DFT results

## Cu at the Σ13 (510)[001] symmetric tilt grain boundary in bcc Mo, substituting on the most compressed Mo site, one solute atom per 0.76 nm²
r²SCAN results
remark: this method missed its lab check
energy of the segregated solute minus that of the solute on a substitutional site in bulk Mo: -0.43 eV

## Ti segregant at the N-terminated Mo(110)/TiN(111) coincidence interface, solute occupying the most open Mo site, one per 0.98 nm², surface cells matched 14:13, rotated by 0.8°, TiN strained 0.2% and -2.7%
r²SCAN results
remark: not checked against measurements; an idealized interface, with no sites tried inside the TiN
energy of the segregated solute minus that of the solute on a substitutional site in bulk Mo: 0.11 eV

## Sn at the Mo/SiO₂ coincidence phase boundary, (110) plane of Mo against the O-terminated (0001) plane of α-quartz SiO₂, solute coverage 1 atom per 1.19 nm², 17:6 coincidence cell, 4.7° rotation, SiO₂ strained -0.9% and -4.3%
PBEsol results
remark: not checked against measurements; an idealized interface, with no sites tried inside the SiO2; the partner has distorted
minimum segregation energy over all sites, relative to a substitutional site in bulk Mo (negative if bound): -0.89 eV

## interfacial Cu at coincident Mo(110)/Ru(0001), substituting on the most compressed Mo site, one solute atom per 1.05 nm², matched at 15:16 surface cells, rotated by 24.7°, Ru strained by 3% and 0.9%
r²SCAN results
remark: not checked against measurements; an idealized interface, with no sites tried inside the Ru
energy of the segregated solute minus that of the solute on a substitutional site in bulk Mo: -0.24 eV